| Formula | Functional | Remark | Harmonic free energy of adsorption at 10 Pa and 200 °C [eV] | Harmonic free energy of adsorption at 10 Pa and 300 °C [eV] | Harmonic free energy of adsorption at 10 Pa and 400 °C [eV] |
|---|---|---|---|---|---|
| CH3CH2CH2CH3 adsorbed on Al/Ru-terminated RuAl(110) | rev-vdW-DF2 | this method missed its lab check on binding energies | 0.47 | 0.70 | 0.93 |
| CH3CHCH2 on Al/Cu-terminated η2-CuAl(001) (axis setting b < c < a) | optB88-vdW//rev-vdW-DF2 | the same calculation in rev-vdW-DF2 missed its lab check on binding energies | -0.08 | 0.19 | 0.46 |